{"formula": "MoCr2Sr3O9", "sg": "P63/mmc, hexagonal", "xc": "r2SCAN", "net magnetic moment μ [Bohr magnetons per atom]": 0.00}